RuAl(110) (clean surface), surface Ru atom (bonded to 6 Al and 4 Ru, and to C and O of the adsorbate; 0.1 Å above the adsorbate-free surface's top heavy atom; one of 3 alike) beside intact adsorbed dicobalt hexacarbonyl tert-butylacetylene, 1.00 nm⁻² coverage / r2SCAN ΔSCF on r2SCAN+rVV10 geometries (remark: its lab check passed, but had no case like this; at best metastable, as a reacted form is lower) / binding energy offset of the ruthenium 3d5/2 photoemission peak from the substrate's own peak: 0.30 eV / initial-state contribution to the Ru 3d5/2 core-level shift relative to the substrate peak: 0.36 eV / final-state relaxation term in BE(Ru 3d5/2) − BE(substrate Ru 3d5/2): -0.06 eV
pre-reaction complex of the gas-phase ligand exchange NbF5 + AlH(CH3)2 → NbHF4 + Al(CH3)2F, in the singlet electronic state / ωB97X-D3(BJ) / entropy minus the summed entropies of the isolated reactants, all at 1 bar and 298 K: -177.2 J/(mol K) / length of the additional Nb-C bond between the two reactants: 2.34 angstrom / Nb-C Mayer bond order (extra bond between the reactants): 0.74 / net Hirshfeld charge on the first reactant moiety: -0.05 e
amorphous SiO2 with 4.1 OH per nm², tricarbonyl(trimethylenemethane)ruthenium adsorbed on a full inhibitor layer of pivalic acid (bound by tBuCOOH + OH* → C5H9O2* + H2O; 2.8 per nm²), less one molecule per cell,, 1.45 nm² cell, gas at 10 Pa / transition-state theory on optB88-vdW//r2SCAN+rVV10 (remark: not checked against measurements; one patch of a glass that a learned potential made; the slab has a lower form; with estimated vibrations) / log₁₀ of the equilibrium fractional surface coverage of the undissociated molecule at 250 °C, reactions excluded: -5.2
Sn at the Σ5 symmetric tilt grain boundary on the (310) plane with [001] tilt axis in fcc Rh, areal solute density 1/0.91 nm⁻² / GGA-PBEsol (remark: only its sign in r2SCAN was checked against measurements) / Rice-Wang ΔW_sep per solute, most favorable free-surface site on either side of the fracture (< 0 embrittling): -1.34 eV
Si2Cl6 adsorbed on Ru(0001), with a quarter layer of O in hcp hollows (2×2), coverage 0.99 per nm², intact / r2SCAN+rVV10 (remark: at best metastable, as a reacted form is lower in r2SCAN+rVV10) / shortest bond from adsorbate Cl to surface Ru: 2.41 angstrom / shortest bond from adsorbate Si to surface Ru: 2.49 angstrom / shortest bond from adsorbate Si to surface O: 1.78 angstrom / largest change in Si-Cl bond length on adsorption: 0.359 angstrom / largest change in Si-Si bond length on adsorption: 0.156 angstrom
gaseous SnMe3(OH)⁻, doublet, anion of: hydroxotrimethyltin / ωB97X-D3(BJ) (remark: the ion is at best metastable) / widest C–Sn–O angle: 162 deg
isolated neutral Li–Zr diatomic system, lowest-energy state found, zero impact parameter, as a function of c.m. collision energy / scalar-relativistic ωB97M-V (remark: not checked against measurements) / distance of closest approach r_0 at E = 1000 eV: 0.3107 angstrom / distance of closest approach r_0 at E = 3000 eV: 0.1783 angstrom
a-HfO2 functionalized with OH at 6.7 groups/nm², Si atom (bonded to 3 C and Cl) of intact adsorbed SiMe3Cl, 0.84 nm⁻² coverage / r2SCAN+rVV10 (remark: one small patch, and a learned potential made the glass) / d_min(Si–C): 1.85 angstrom / largest bonded Si–C distance: 1.86 angstrom / r(Si-Cl): 2.12 angstrom / vertical offset Δz from the highest non-H atom of the pre-adsorption surface: 0.4 angstrom
indium gallium zinc oxide (InGaZnO4) (P2/m), vacancy–vacancy complex (Va(Zn)–Va(O)), Ga and Zn ordered in rows, charge 0, on the O site with 2 Ga at 1.88 to 2.15 Å and 2 Zn at 1.97 Å, atom: O with 2 Ga at 1.88 to 1.95 Å and 2 Zn at 2.12 to 2.15 Å, 2.3 Å from the defect / HSE06 ΔSCF on r2SCAN geometries (remark: such values missed their lab check) / O 1s core-level shift relative to the same site in the perfect crystal: 0.96 eV / ΔE_B(O 1s) relative to the perfect-crystal O site average: 1.02 eV
ZrO2, tetragonal, S.G. P42/nmc, 6.25% of cation sites occupied by Ge, in-plane lattice fixed to the polar phase's (001) plane at -1% biaxial strain, most stable orientation of this phase, one Zr30Ge2O64 special quasirandom structure / r²SCAN (remark: not checked against measurements) / shortest lattice parameter of the pseudocubic cell: 5.003 angstrom / intermediate pseudocubic lattice parameter: 5.104 angstrom / longest pseudocubic lattice constant: 5.265 angstrom
isolated Se atom on suspended monolayer h-BN with one N monovacancy, the relaxed defect's two sides differ, and one is called the upper, where it lands from above / HSE06-D3(BJ) on r2SCAN+rVV10 geometries / M_tot (spin): 1 μB / theoretical Γ–Γ electronic gap with 71 membrane atoms per supercell: 1.43 eV
amorphous In-Ga-Zn oxide (In:Ga:Zn = 4:1:1), O atom (bonded to 1 In and 2 Zn; 3.40 Å from the defect) at an O vacancy (charge 0; the missing O was bonded to 2 In, 1 Ga and 1 Zn; nearest metals Ga at 1.3 Å, In at 2.0 Å, In at 2.4 Å, Zn at 2.5 Å and In at 3.5 Å) / HSE06 on r2SCAN geometries (remark: such values missed their lab check; a learned potential made the glass) / ¹⁷O quadrupole coupling C_Q (eQV_zz/h): -0.94 MHz
bare α-Al2O3(0001), reaction AlMe3 → AlMe2* + Me* (dissociative adsorption), cell area 1.37 nm² / r2SCAN+rVV10 / ZPE correction to the pre-reaction adsorption energy: 0.08 eV
surface reaction SiBrCl(a) → SiCl(a) + Br(a) on the Si termination of HfSi(210) (unit cell axes b < c < a) / harmonic transition-state theory on RPBE//rev-vdW-DF2 / lg(k_fwd/s⁻¹) at 200 °C: 11.7 / lg(k_fwd/s⁻¹) at 300 °C: 11.9 / lg(k_fwd/s⁻¹) at 400 °C: 12.0 / 300 °C reverse rate constant per site at unit coverages, log10(k/s⁻¹): 8.8
the gas-phase protolysis TaCl5 + CH3OH → Ta(CH3O)Cl4 + HCl / transition-state theory with Eckart tunneling on PBE0-D3(BJ)//ωB97X-D3(BJ) (remark: the same calculation in ωB97M-V missed its lab check on rates; overstated, as the saddle lies below the reactants) / base-10 logarithm of the limiting high-pressure rate constant k_∞ in cm³ molecule⁻¹ s⁻¹ at 100 °C: -12.8 / base-10 logarithm of the limiting high-pressure rate constant k_∞ in cm³ molecule⁻¹ s⁻¹ at 200 °C: -13.0 / base-10 logarithm of the limiting high-pressure rate constant k_∞ in cm³ molecule⁻¹ s⁻¹ at 300 °C: -13.1 / base-10 logarithm of the limiting high-pressure rate constant k_∞ in cm³ molecule⁻¹ s⁻¹ at 400 °C: -13.1
the reaction SiCl* → Cl* + Si* on Si-terminated C54-TiSi2(111) / rev-vdW-DF2 (remark: not checked against measurements; the surface itself rearranges) / ΔE of reaction with adsorbates at infinite separation: 0.04 eV